Calculated properties

According to r²SCAN, the (010) surface of Ga3PAs2 (space group Cc) (11.8 Å film) has an electron affinity of 4.04 eV.

According to r2SCAN+rVV10, the CdHgOSe (100) surface (space group Pca21, no. 29) (film thickness 16.7 Å) has an electron affinity of 5.19 eV.

According to HLE16, the AlF6LiRb2 (11-20) surface (space group P-3m1, no. 164) (film thickness 5.9 Å) has an electron affinity of 1.69 eV.

At the PBEsol level, the BaKSb (110) surface (space group F-43m, no. 216) (film thickness 11.5 Å) shows an electron affinity of 2.20 eV.

According to PBEsol, the CSi7 (100) surface (space group I-42m, no. 121) (film thickness 5.2 Å) has an electron affinity of 4.22 eV.

At the r²SCAN level, the CdPb5S6 (010) surface (space group C2/m, no. 12) (film thickness 18.5 Å) shows an electron affinity of 3.67 eV.

According to HSE12, the ordered In0.6Al0.4P0.8As0.2 (100) surface (space group Imm2, no. 44) (film thickness 8.1 Å) has an electron affinity of 3.77 eV.

According to EV93, the AsCdInS (11-20) surface (space group R3m, no. 160) (film thickness 12.7 Å) has an electron affinity of 3.66 eV.

At the HISS+SOC level, the AuGaZr (110) surface (space group F-43m, no. 216) (film thickness 8.8 Å) shows an electron affinity of 3.99 eV.

At the HSE06 level, the (100) surface of Cd3S2Te (space group Imm2) (6.4 Å film) shows an electron affinity of 3.65 eV.

According to LDA, the (11-20) surface of Li2S (space group P63/mmc) (9.7 Å film) has an electron affinity of 2.13 eV.

At the HSE06 level, the ordered PbS0.25Se0.5Te0.25 (110) surface (space group P4/mmm, no. 123) (film thickness 15.4 Å) shows an electron affinity of 3.69 eV.